Computed values

[DFT (LDA)] an antiparallel bilayer of HfS2 midway between AbC AcB and AbC BaC stacking, under a vertical pressure of 4 GPa, sites lettered from the bottom, anions in capitals (remark: not checked against measurements): energy (enthalpy) relative to AbC AcB stacking = 31.29 meV per unit cell, interlayer spacing between the facing atomic planes = 2.646 Å